{"formula": "WNi", "sg": "P4/mmm", "case": "(110) surface, 7.5 Å film", "xc": "r2SCAN", "surface energy γ [J/m2]": 2.92}
{"formula": "C", "sg": "Fd3̄m", "case": "(110) surface, 15.1 Å film, hydrogen-capped", "xc": "revPBE+D3(BJ)", "CBM depth below vacuum [eV]": 0.95}
{"formula": "HgZn4Se4Te", "sg": "Imm2", "xc": "SevenNet-l3i5 (machine-learned potential)", "Hill-averaged shear modulus GH [GPa]": 18.53, "E_VRH [GPa]": 49.57, "VRH Poisson's ratio": 0.338, "aggregate compressional wave velocity VP [km s⁻¹]": 3.624, "transverse elastic wave velocity in the polycrystal [km s⁻¹]": 1.795, "θD from the mean sound velocity [K]": 202.1}
{"formula": "PtPd5Si3", "sg": "Amm2", "case": "(010) surface, 5.6 Å film", "xc": "PBE", "average nearest-neighbor distance ⟨dNN⟩ [Å]": 2.395, "film thickness (nucleus to nucleus) [Å]": 4.184, "minimum interatomic distance [Å]": 2.372}
{"formula": "WGeSi", "sg": "I4mm", "xc": "SevenNet-0 (machine-learned potential)", "bulk modulus [GPa]": 183}
{"formula": "ZrTiSi₄", "sg": "Amm2", "case": "(010) surface, 3.6 Å film", "xc": "PBEsol", "density of states within about 0.2 eV of the Fermi energy [states/eV per atom]": 1.026}
{"formula": "cuprite Cu₂O", "xc": "PBEsol", "theoretical band gap [eV]": 0.59, "expt.": "band gap 2.2 eV (cuprite)"}
{"formula": "InAlN₂", "sg": "I4̄2d", "case": "(110) surface, 8.3 Å film", "xc": "PBEsol", "average nearest-neighbor distance ⟨dNN⟩ [Å]": 1.916, "film thickness (nucleus to nucleus) [Å]": 7.008, "minimum interatomic distance [Å]": 1.798}
{"formula": "LuYNi₂In", "sg": "Amm2", "xc": "PBE", "density of states within about 0.2 eV of the Fermi energy [states/eV per atom]": 0.555}
{"formula": "Be₄NiSi", "sg": "F4̄3m", "case": "neutral V_Ni, 24-atom cell", "xc": "PBE", "density of states within about 0.4 eV of the Fermi energy [states/eV per atom]": 0.237}
{"formula": "B2 MgAu", "sg": "Pm3̄m", "xc": "PBE", "ΔHf [eV/atom]": -0.63}
{"formula": "GaVC₂", "sg": "P6₃mc", "xc": "HSE06", "theoretical band gap [eV]": 0.94}
{"formula": "MgCdCl₄", "sg": "C2/m", "case": "freestanding sheet, 1 layer", "xc": "LDA", "CBM depth below vacuum [eV]": 4.14}
{"formula": "RuCoSi₄", "sg": "C2/m", "case": "(110) surface, 3.6 Å film", "xc": "PBE", "density of states within about 0.2 eV of the Fermi energy [states/eV per atom]": 0.668}
{"formula": "3C-GaP", "xc": "PBEsol", "ΔHf [eV/atom]": -0.41, "expt.": "formation enthalpy -24.4 kcal/mol, or -0.529 eV/atom (sphalerite, 298 K, dissociation pressure)"}
{"formula": "rutile-type SiO₂", "case": "(100) surface, 12.6 Å film", "xc": "LDA", "valence band maximum below the vacuum level [eV]": 8.69, "expt.": "SiO2 (amorphous): ionisation energy 9.4 eV"}
{"formula": "Janus SnSSe", "sg": "P3m1", "case": "freestanding sheet, 1 layer", "xc": "PBEsol", "remark": "doubtful", "CBM depth below vacuum [eV]": 5.44}
{"formula": "La₂Mg₁₇", "sg": "R3̄m", "case": "Lu_La, 1 in 4", "xc": "PET-MAD-S 1.6 (machine-learned potential)", "ΔE_sub [eV]": 1.16}
{"formula": "SnGeBi4Se8", "sg": "Cm", "case": "sheet, 1 layer", "xc": "HSE06", "theoretical lowest direct band-gap energy E_dir [eV]": 0.510}
{"formula": "TaMoCN", "sg": "P3m1", "case": "(11-20) surface, 5.9 Å film", "xc": "revPBE", "theoretical band gap [eV]": 0.00}
{"formula": "GaAl₃N₂As₂", "sg": "R3m", "case": "Si_N (next to 3 Al and 1 Ga), 1 in 8", "xc": "SCAN", "density of states within about 0.4 eV of the Fermi energy [states/eV per atom]": 0.116}
{"formula": "ZrSn₃S₈", "sg": "R3̄m", "xc": "PBEsol", "Hill-averaged shear modulus GH [GPa]": 24.41, "E_VRH [GPa]": 60.64, "elastic tensor component C11 [GPa]": 77.95, "elastic tensor component C12 [GPa]": 22.82}
{"formula": "cubic perovskite CsHgCl₃", "case": "neutral V_Hg, 40-atom cell", "xc": "PBEsol", "average outward relaxation of the first-neighbor shell around the defect [Å]": 0.238, "displacement d_max of the most displaced host atom [Å]": 0.238}
{"formula": "Hf₂TiN₃", "sg": "P3̄m1", "case": "(101̄0) surface, 10.8 Å film", "xc": "PBE", "density of states within about 0.2 eV of the Fermi energy [states/eV per atom]": 0.367}